Crystal	Case	Functional	Remark	Result
bond breaking in a free CuS molecule to give neutral Cu and S atoms	-	PBE0-D3(BJ)//ωB97X-D3(BJ)	not checked against measurements	0 K bond dissociation energy 2.88 eV
tetragonal (P42/nmc) phase of HfO2 doped with Mn on 6.25% of cation sites, with 3.12% of the O sites vacant for charge compensation	stress-free, one quasi-random Hf30Mn2O62 cell	HSE06 on r2SCAN+rVV10 geometries	not checked against measurements; the tetragonal cell is distorted, and is tetragonal only on average	calculated band gap (counting any defect levels) 4.65 eV
hydroxylated α-cristobalite SiO2(101) (single silanols, 4.9 OH/nm²)	O atom (in C9H17HfN2O3; bonded to 2 O) of the adsorbed product of the step O-Hf(C5H5)(NMe2)2* + O3 → O-Hf(NMe2)2(C5H5O3)* (earlier: HfCp(NMe2)3 binds at O-H and loses NMe2 as HNMe2), coverage 0.61 per nm²	r2SCAN ΔSCF on r2SCAN+rVV10 geometries	not checked against measurements; the product may have lower forms	initial-state part of the O 1s shift (relative to O bonded to 2 O in gaseous O3) -4.87 eV
aqueous oxidation of the Si-Si bond of SiH(OSiH3)(SiH3)-SiH3 (a cluster model of silicon's native oxide) by H2O2	3 further explicit waters, etchant at 1 mol/L, multistep oxidation	r2SCAN-D4/SMD//B3LYP-D4	this method missed its lab check; in ωB97M-V/SMD it lies below a neighboring minimum, so is no barrier from that side	G(TS1) − ΣG(isolated reactants) at 25 °C (Si–O bond formation and 2 H transfers) 56.9 kJ/mol
Rh(110) with one Rh atom 5.2 Å below the surface replaced by Ru	-	RPBE on rescaled rev-vdW-DF2 geometries	the same calculation in rev-vdW-DF2 missed its lab check on pure metals	substitution energy of Ru for Rh relative to bulk Ru and bulk Rh 0.03 eV
Er-doped wurtzite AlN with Er on 16.7% of cation sites	stress-free, one quasi-random Al40Er8N48 cell	r2SCAN	-	piezoelectrically stiffened longitudinal sound velocity along the c axis 8.31 km/s
amorphous Al2O3 with 7.2 OH groups/nm²	surface O atom (bonded to H and Al; accepting an H bond from O; 0.5 Å below the surface's top heavy atom)	r2SCAN on r2SCAN+rVV10 geometries	one small patch, and a learned potential made the glass; the surface is metastable, as it has a lower form	O Bader charge (ground state) -1.44 e; q_Bader(O) with the core hole (hole charge included) -0.81 e
pristine Cu(111)	reaction [C2H3O2]* + Hf(NMe2)4 → NMe2* + [C2H3O2]Hf(NMe2)3* (Hf(NMe2)4 = tetrakis(dimethylamido)hafnium) at a full inhibitor layer of acetic acid (bound by AcOH → C2H3O2* + ½ H2; 6.7 per nm²), less one molecule per cell,, 1.48 nm² cell	optB88-vdW//r2SCAN+rVV10	not checked against measurements	final-state energy with products adsorbed, relative to reactants at infinite separation -0.93 eV
the gas-phase ion-pair formation e⁻ + BH3(OH2) → BH2(OH2)⁺ + H⁻ + e⁻	-	CCSD(T)//ωB97X-D3(BJ)	not checked against measurements	0 K thermochemical threshold energy 9.25 eV
the gas-phase dissociative electron attachment e⁻ + Ir(MeCp)(C2H4) → Ir(C2H4)⁻ + MeCp	-	ωB97M-V//ωB97X-D3(BJ)	not checked against measurements; a ground state's spin is unsure; spin-contaminated	0 K thermochemical threshold energy 3.41 eV
Hf(NMe2)4 adsorbed on bare TiN(100)	coverage 0.86 per nm², intact	r2SCAN+rVV10	-	net QTAIM charge of the adsorbate -0.22 e; Δφ upon adsorption -0.39 eV
non-crystalline InGaZnO4	Zn atom (neighbours O at 1.98, 2.03, 2.07, 2.13 and 2.25 Å; nearest metal Ga at 3.02 Å; 2.31 Å from the defect) at interstitial H (charge 0; as H on metal; nearest metals Zn at 1.8 Å, Zn at 2.3 Å, In at 3.2 Å, Ga at 3.2 Å and In at 3.3 Å)	HSE06 on r2SCAN geometries	a learned potential made the glass; the structure isn't a minimum in HSE06; the isotropic part lacks core polarization; this form is never the stable one in HSE06	isotropic part of the ⁶⁷Zn hyperfine interaction -12.6 MHz; ⁶⁷Zn hyperfine principal value (smallest in magnitude) -9.5 MHz; zinc-67 principal hyperfine parameter A of intermediate magnitude -13.8 MHz; ⁶⁷Zn hyperfine tensor eigenvalue of greatest magnitude -14.5 MHz